Compound; Space group; Functional; Total magnetic moment per atom [μB per atom]
Rb2TeS4; C2/m; HSE06; 0.00